First-principles data

Be3HgTe4 (space group P-43m) by DFT-PBEsol → volume 25 Å^3/atom
Ta2GaC MAX phase (space group P63/mmc), -1.2% biaxial strain in the (0001) plane by DFT-r2SCAN → minimum optical phonon frequency ω_min at the Γ point (imaginary modes negative) 63.32 cm^-1
AlGaAsSb (space group #160) by DFT-HSE06 → calculated minimum direct band gap 0.424 eV
WK₃O₃F₃ (space group #146) by DFT-r2SCAN → CBM effective mass 2.81 m0
HfRuIrAl (space group F-43m) by DFT-PBEsol → bulk modulus K 234 GPa
CsAgC2 (space group P4/mmm) by DFT-PBEsol → C33 255.2 GPa, C44 1.17 GPa, ν_H 0.302
In₃LiBa (space group #119) by DFT-HSE06 (remark: without LO-TO splitting) → highest optical phonon frequency at Γ 281 cm^-1
orthorhombic NbKO₃, +1.12% shear deformation between [001] and [100] by DFT-r2SCAN → ε_s 65 [experiment: unstrained NbKO3 (perovskite, Amm2): static permittivity 700 (298 K)]